[DFT-PBEsol] KIn2Cl3 [Immm]: volume per atom = 31 A^3/atom
[DFT-PBE] HfTa2Si6 [C222], ε_biax = +2.4% in the (010) plane: lattice constant a = 4.985 Å, lattice constant b = 8.309 Å, c lattice constant = 6.838 Å, density = 8.312 g/cm³, average nearest-neighbor distance = 2.635 Å, shortest bond length from Si to its first coordination sphere = 2.593 Å
[DFT-PBEsol] BaHfN2 [R3m], ε_biax = -1.2% in the (0001) plane: lowest zone-center optical phonon frequency (negative if imaginary) = 66.66 cm^-1, orientationally averaged electronic relative permittivity εr,∞ = 7.235
[DFT (r2SCAN)] ZnSnN2 [P-6m2], using the ZnGeN2 cell parameters: D(E) averaged from about 0.2 eV below to about 0.2 eV above EF = 0.204 states/eV per atom
[DFT-PBEsol] SrPbRu2O6 [Amm2], ε_biax = +1.6% in the (001) plane: longest center-to-vertex distance in the Ru coordination polyhedron = 2.053 Å, ε⊥ (normal to the (001) plane) = -1.688 %
[DFT (LDA)] NbBi2O6 [Pbca]: D(E) averaged from about 0.4 eV below to about 0.4 eV above EF = 0.447 states/eV per atom
[DFT (LDA)] B2NP [P-6m2]: stiffness matrix element C44 = 10.50 GPa
[DFT-PBE] PtNiGe2 [Pmc21], -1.2% biaxial strain in the (001) plane: lattice constant a = 3.564 Å, lattice constant b = 6.001 Å, c lattice constant = 5.669 Å, density = 10.93 g/cm³, average nearest-neighbor distance = 2.423 Å, shortest bond length from Ni to its first coordination sphere = 2.405 Å
[DFT-PBEsol] Zr3N2O3 [Cmc2_1], ε_biax = +1% in the (100) plane: calculated E_gap = 2.8 eV
[DFT-PBE] GaAl2BN4 [Fmm2]: calculated E_gap = 2.9 eV
[DFT-PBE] CrVO3 [R32], ε_biax = +2% in the (0001) plane: maximum local spin moment = 2.654 μB, total energy per atom referenced to zero strain = 5.060 meV/atom, average in-plane stress (σxx + σyy)/2 (tensile > 0) = 4.385 GPa
[DFT-PBE] MnP-type FeP [Pnma], ε_biax = -1% in the (010) plane: net spin moment = 0.0 μ_B/atom
[DFT-PBE] InBPSb [R3m]: lowest zone-center optical phonon frequency (negative if imaginary) = 64.89 cm^-1
[DFT (r2SCAN)] HgSnCO [R3m]: enthalpy of formation = 0.1 eV/atom
[GFN1-xTB (tight binding)] MoSSe [P-6m2], P-6m2-ordered, unlike-pair fraction 5% (remark: doubtful: it relaxed to a cell whose proportions differ from the given one's by over 8%): volume per atom = 19 A^3/atom
[PBE+D3(BJ)] Ni2In-type CaH2 (remark: doubtful: it includes the strain energy of another functional's geometry): enthalpy of formation = -0.6 eV/atom; vs experiment: CaH2 (Pnma): formation enthalpy -186.2 kJ/mol (298 K)
[MS2] Mg5CdO6 [C2/m]: calculated smallest direct gap = 3.203 eV
[DFT-PBE] Mo3S4Te2, 2D sheet, uniaxial strain of -1.6% parallel to the shortest primitive vector (remark: doubtful): ionization potential = 4.8 eV
[PET-OMat-S (machine-learned potential)] Ti2SiN4 [Cc] (remark: doubtful: it relaxed to a cell whose proportions differ from the given one's by over 8%): G_Hill = 36.96 GPa, VRH Young's modulus = 100.6 GPa, ν (Hill average) = 0.361, speed of sound (longitudinal, polycrystalline) = 6.848 km s⁻¹, shear sound speed (polycrystalline) = 3.191 km s⁻¹, ΘD (elastic) = 470.5 K
[PBEsol+D3(BJ)] Sb2Se3 [Pnma]: calculated smallest direct gap = 0.765 eV; vs experiment: smallest direct gap 1.22 eV
[PET-OMAD-S (machine-learned potential)] Ga8P5N2Sb [R3m]: enthalpy of formation = -0.2 eV/atom
[revPBE] AgNi2Sn [Fm-3m]: volume per atom = 15 A^3/atom
[DFT-PBE] BaSrHf2O6 [P4/mmm]: conduction-band effective mass = 0.46 m₀
[GFN1-xTB (tight binding)] AlB3As4 [P-43m]: volume per atom = 15 A^3/atom